First-principles data

Ca6S5Te [C2/m] | r²SCAN | wavenumber of the lowest-lying optical phonon at the Brillouin zone centre (negative if imaginary) 102.5 1/cm
MgAg2PbS4 [P-42m] | PBEsol | wavenumber of the lowest-lying optical phonon at the Brillouin zone centre (negative if imaginary) 19.68 1/cm
LaY2In3 [P4/mmm] | r²SCAN | density of electronic states g(E) within roughly 0.2 eV on either side of the Fermi level 0.487 states/eV per atom
Hg3ZnSe2Te2 [Pmm2] | SOGGA | calculated bandgap 0.00 eV
HfRu2TiO8 [Cmmm] | PET-OMAD-S (machine-learned potential) (remark: doubtful: a reported test of magnetic order or of stability may not show what is said of it) | wavenumber of the lowest-lying optical phonon at the Brillouin zone centre (negative if imaginary) 99.71 1/cm
Sc3CoIn2 [P4/mmm], (110) in-plane biaxial strain of -2.4% | r²SCAN | spin polarization around the Fermi energy 6.89 % | largest single-site spin moment (m_max) 1.542 Bohr magnetons | average in-plane normal stress (+ tensile, − compressive) -4.548 GPa
Rh2ZnGe [P4/mmm] | r²SCAN | density of electronic states g(E) within roughly 0.2 eV on either side of the Fermi level 0.366 states/eV per atom | mean Fermi velocity ⟨vF⟩ 4.729 10⁵ m/s | isotropically averaged Drude plasma energy 4.860 eV | Drude ħω_p (ab-plane component) 5.147 eV | ωp ∥ c 4.229 eV | bulk resistivity × MFP, directional mean 14.27 10⁻¹⁶ Ω m²
ZnBiI [Cmcm] | HSE06+D3(BJ) | calculated bandgap 0.53 eV